[PBEsol] hydroxylated α-cristobalite SiO2(101) (single silanols, 4.9 OH/nm²), band of the free O-H stretch of hydrogen-bonded OH2 bonded to La (one mode per cell) at the reacting site after the step La-O-H* + Hf(NMe2)4 → La-O-Hf(NMe2)3* + HNMe2 (earlier: LaCp3 binds at O-H and loses Cp as CpH, then H2O replaces the grafted group's Cp with OH, releasing CpH (twice)), 1.6 nm² cell (remark: another conformer than in r2SCAN+rVV10; other bonds also changed, which the equation doesn't show; the product may have lower forms): bond length averaged over the stretching bonds = 0.970 Å
[rev-vdW-DF2] β-Si3N4(10-10) with 4.5 NH2/nm² and 4.5 NH/nm², band of the symmetric C-H stretch of CH3 bonded to N (the lower in wavenumber of 2 such; one mode per cell) at the reacting site after the step N-H* + Hf(NMe2)4 → N-Hf(NMe2)3* + HNMe2, 1.3 nm² cell (remark: the product may have lower forms): bond length averaged over the stretching bonds = 1.117 Å